Calculated properties

Calculations on CaCrCoP$_{2}$ (I-4m2) with r²SCAN yield a n(Cr 3d) per atom summed over filled states of 5.3, a normalized first moment of the occupied Cr 3d projected density of states about E$_{F}$ of -2.50 eV, a n(Co 3d) per atom summed over filled states of 8.0, a normalized first moment of the occupied Co 3d projected density of states about E$_{F}$ of -2.01 eV, a n(P 3p) per atom summed over filled states of 4.0 and a normalized first moment of the occupied P 3p projected density of states about E$_{F}$ of -4.28 eV.
With r²SCAN+rVV10, we obtain for Ac$_{4}$RhPtBr$_{2}$ (P2/m) a n(Pt 5d) per atom summed over filled states of 8.7, a normalized first moment of the occupied Pt 5d projected density of states about E$_{F}$ of -4.01 eV, a n(Br 4p) per atom summed over filled states of 5.3 and a normalized first moment of the occupied Br 4p projected density of states about E$_{F}$ of -5.85 eV.
Calculations on La8Sb4AsTe3 (R-3m) with r²SCAN+rVV10 yield a n(La 5d) per atom summed over filled states of 2.0, a n(La 4f) per atom summed over filled states of 0.2, a normalized first moment of the occupied La 4f projected density of states about E$_{F}$ of -2.00 eV, a n(Sb 5s) per atom summed over filled states of 1.5, a normalized first moment of the occupied Sb 5s projected density of states about E$_{F}$ of -9.17 eV and a n(Sb 5p) per atom summed over filled states of 3.7.
With r²SCAN, we obtain for Ba$_{2}$(C$_{3}$O$_{3}$N$_{3}$)(OCN) (P-1) a n(N 2p) per atom summed over filled states of 3.9 and a N 2p-band center vs. VBM (occupied states) of -2.73 eV.
With r²SCAN, we obtain for BaCd$_{2}$Si$_{3}$O$_{9}$ (P-1) a n(Ba 5p) per atom summed over filled states of 5.9, a Ba 5p-band center vs. VBM (occupied states) of -10.37 eV, a n(Cd 4d) per atom summed over filled states of 9.9, a Cd 4d-band center vs. VBM (occupied states) of -5.91 eV, a n(Si 3p) per atom summed over filled states of 0.9 and a Si 3p-band center vs. VBM (occupied states) of -4.37 eV.
With r²SCAN+rVV10, we obtain for Sn$_{8}$Sb$_{3}$ (R-3m) a n(Sb 5p) per atom summed over filled states of 3.3 and a normalized first moment of the occupied Sb 5p projected density of states about E$_{F}$ of -2.99 eV.
Calculations on TaCuZnGa (Pmmm) with r²SCAN yield a n(Ta 5d) per atom summed over filled states of 4.5, a normalized first moment of the occupied Ta 5d projected density of states about E$_{F}$ of -2.26 eV, a n(Cu 3d) per atom summed over filled states of 9.7, a normalized first moment of the occupied Cu 3d projected density of states about E$_{F}$ of -3.11 eV, a n(Zn 3d) per atom summed over filled states of 9.9 and a normalized first moment of the occupied Zn 3d projected density of states about E$_{F}$ of -7.44 eV.
Calculations on Na2PaCl6 (P42/mnm) with r²SCAN+rVV10 yield a n(Pa 6d) per atom summed over filled states of 2.1, a n(Pa 5f) per atom summed over filled states of 1.8, a Pa 5f-band center vs. VBM (occupied states) of -1.59 eV, a n(Cl 3p) per atom summed over filled states of 5.4 and a Cl 3p-band center vs. VBM (occupied states) of -4.01 eV.
Calculations on Np$_{2}$AuSb$_{4}$ (P-4m2) with r²SCAN+rVV10 yield a n(Np 6d) per atom summed over filled states of 2.5, a n(Np 5f) per atom summed over filled states of 4.2, a normalized first moment of the occupied Np 5f projected density of states about E$_{F}$ of -0.72 eV, a n(Au 5d) per atom summed over filled states of 9.6, a normalized first moment of the occupied Au 5d projected density of states about E$_{F}$ of -5.13 eV and a n(Sb 5s) per atom summed over filled states of 1.6.
With r²SCAN+U, we obtain for CaNiVO(PO$_{4}$)$_{2}$ (Pnma) a n(O 2p) per atom summed over filled states of 5.1 and an O 2p-band center vs. VBM (occupied states) of -3.88 eV.
Calculations on Ba$_{3}$H$_{5}$Br (Cmcm) with r²SCAN yield a n(Ba 5p) per atom summed over filled states of 6.0, a Ba 5p-band center vs. VBM (occupied states) of -12.05 eV, a n(H 1s) per atom summed over filled states of 1.6, a H 1s-band center vs. VBM (occupied states) of -1.27 eV, a n(Br 4p) per atom summed over filled states of 5.8 and a Br 4p-band center vs. VBM (occupied states) of -3.18 eV.
Calculations on ScNi$_{9}$In$_{2}$ (R-3m) with r²SCAN yield a n(Sc 3d) per atom summed over filled states of 1.9, a normalized first moment of the occupied Sc 3d projected density of states about E$_{F}$ of -2.48 eV, a n(Ni 3d) per atom summed over filled states of 8.9, a normalized first moment of the occupied Ni 3d projected density of states about E$_{F}$ of -2.00 eV, a n(In 5s) per atom summed over filled states of 1.2 and a normalized first moment of the occupied In 5s projected density of states about E$_{F}$ of -6.62 eV.